{"formula": "YCd4O(BO3)3", "sg": "Cm", "xc": "r2SCAN", "electrons per atom (filled shells, Y 4d)": 1.1, "band centre from the valence band top (filled shells, Y 4d) [eV]": -2.98, "electrons per atom (filled shells, Cd 4d)": 10, "band centre from the valence band top (filled shells, Cd 4d) [eV]": -6.41, "electrons per atom (filled shells, B 2p)": 1.1, "band centre from the valence band top (filled shells, B 2p) [eV]": -4.58}
{"formula": "Sc2C", "sg": "P-3m1", "xc": "r2SCAN", "interband ε2 (3 eV)": 7.1, "interband ε2 (5 eV)": 5.8}
{"formula": "BaRh2In5", "sg": "Immm", "xc": "r2SCAN", "states at the Fermi level [per eV per atom]": 0.50}
{"formula": "Ag2Mo3OSe6", "sg": "P-62m", "xc": "r2SCAN", "mean Bader basin volume (Ag) [Å³]": 23.3, "mean Bader basin volume (Mo) [Å³]": 14.0, "mean Bader basin volume (O) [Å³]": 17.5, "mean Bader basin volume (Se) [Å³]": 21.4}
{"formula": "Sc2Rh4GaSn", "sg": "R-3m", "xc": "r2SCAN", "states at the Fermi level [per eV per atom]": 0.71}
{"formula": "Ag3GeF6", "sg": "Pnnm", "xc": "r2SCAN", "bulk modulus [GPa]": 58}
{"formula": "Mg2Pt3Si2", "sg": "R3m", "xc": "r2SCAN", "interband ε2 (0.5 eV)": 61, "interband ε2 (0.75 eV)": 44, "interband ε2 (1 eV)": 26, "interband ε2 (1.25 eV)": 19, "interband ε2 (1.5 eV)": 17, "interband ε2 (2 eV)": 14}
{"formula": "Sr3AlN3", "sg": "P63/m", "xc": "r2SCAN", "nearest neighbours (Al–N) [Å]": 1.85, "nearest neighbours (Sr–N) [Å]": 2.54}
{"formula": "K2PrIO6", "sg": "Fm-3m", "xc": "r2SCAN", "mean electron effective mass [m_e]": 0.47}
{"formula": "Mn2Si", "sg": "P-62m", "xc": "r2SCAN", "plasma frequency [eV]": 3.26, "rms Fermi velocity [×10⁵ m/s]": 3.92, "resistivity times mean free path [×10⁻¹⁶ Ω m²]": 19.5, "lowest plasma frequency [eV]": 2.69, "highest plasma frequency [eV]": 4.17, "resistivity times mean free path along best axis [×10⁻¹⁶ Ω m²]": 10.6}
{"formula": "InTeBr", "sg": "P2_1/c", "xc": "r2SCAN+rVV10", "hole mass (at 14° from a) [m_e]": 0.36, "hole mass (at 14° from the normal to the ab plane) [m_e]": 1.9, "hole mass (along b) [m_e]": 2.1}
{"formula": "Zr5Sn3", "sg": "P63/mcm", "xc": "r2SCAN", "volume [Å³/atom]": 23}
{"formula": "MnCo3", "sg": "Fm-3m", "xc": "r2SCAN", "volume [Å³/atom]": 12}
{"formula": "rhodium trifluoride (RhF3)", "sg": "Cmc2_1", "xc": "HSE06", "theoretical band gap [eV]": 2.7}
{"formula": "GdPSe3S", "sg": "P-1", "xc": "HSE06", "theoretical band gap [eV]": 2.2}
{"formula": "TlAg2AsSe4", "sg": "I222", "xc": "r2SCAN+rVV10", "theoretical band gap with spin-orbit coupling [eV]": 0.00}
{"formula": "Ba2InMoO6", "sg": "I4/mmm", "xc": "r2SCAN+U", "bulk modulus [GPa]": 155}
{"formula": "La5MnOs3O16", "sg": "P-1", "xc": "r2SCAN+U", "net magnetic moment [μB/atom]": 0.0}
{"formula": "Fe2SiS4", "sg": "Pnma", "observed": "band gap = 1.54 eV (direct)", "xc": "HSE06", "theoretical band gap [eV]": 2.3}
{"formula": "ordered YMg0.8Zn0.2", "sg": "P4/mmm", "xc": "r2SCAN", "mean Bader charge (Y) [e]": 1.10, "mean Bader charge (Mg) [e]": -0.92, "mean Bader charge (Zn) [e]": -1.81}
{"formula": "lanthanum (La)", "sg": "P6/mmm", "xc": "r2SCAN", "absorption of a small sphere in water (400 to 700 nm) [μm²/μm³]": 14, "absorption of a small sphere in water (700 to 1350 nm) [μm²/μm³]": 3.6}
{"formula": "YIn3Se4", "sg": "R-3m", "xc": "r2SCAN+rVV10", "bulk over shear modulus": 2.07, "longitudinal sound speed [km/s]": 3.58, "transverse sound speed [km/s]": 1.94, "mean sound speed [km/s]": 2.17, "Debye temperature [K]": 215, "minimum lattice thermal conductivity [W/(m K)]": 0.46}
{"formula": "Tl3USn2Se6", "sg": "C2/m", "xc": "r2SCAN+rVV10", "volume [Å³/atom]": 29}
{"formula": "Y6C2Bi3", "sg": "I4/mmm", "xc": "r2SCAN+rVV10", "shear modulus [GPa]": 38.3, "Young's modulus [GPa]": 96.7, "Poisson ratio": 0.26, "density [g/cm³]": 6.83, "hydrostatic bulk modulus [GPa]": 67.7, "universal anisotropy index": 0.40}
{"formula": "YCuAuSi2", "sg": "I-4m2", "xc": "r2SCAN", "mean Bader charge (Y) [e]": 1.73, "mean Bader charge (Cu) [e]": -0.09, "mean Bader charge (Au) [e]": -1.25, "mean Bader charge (Si) [e]": -0.19}
{"formula": "La4GaTeS2", "sg": "P2/m", "xc": "r2SCAN+rVV10", "formation energy [eV/atom]": -1.8}
{"formula": "CrPd14As", "sg": "Amm2", "xc": "r2SCAN", "net magnetic moment [μB/atom]": 0.1}
{"formula": "RbNaMnCl4", "sg": "P2_1/m", "xc": "r2SCAN+U+rVV10", "Curie Weiss temperature [K]": -6.0}
{"formula": "FrCm(SO4)2", "sg": "P-3", "xc": "r2SCAN shifted to the HSE06 gap", "refractive index at 589 nm (across c)": 1.55, "refractive index at 589 nm (along c)": 1.57}
{"formula": "LaGaP", "sg": "C2/m", "xc": "r2SCAN+rVV10", "quadrupole coupling size (Ga) [MHz]": 37.4, "highest NQR line (Ga) [MHz]": 19.1, "field gradient Vzz (P) [×10²¹ V/m²]": 4.14, "field gradient's asymmetry (P)": 0.01}
{"formula": "C9H12N2O", "sg": "P21", "xc": "r2SCAN+rVV10", "nearest neighbours (H–N) [Å]": 1.01, "nearest neighbours (C–H) [Å]": 1.08, "nearest neighbours (C–O) [Å]": 1.25, "nearest neighbours (C–N) [Å]": 1.34, "nearest neighbours (C–C) [Å]": 1.38}
{"formula": "Cs2HgPu3O12", "sg": "P-1", "xc": "r2SCAN+U", "energy above hull [meV/atom]": 40, "density [g/cm³]": 7.05}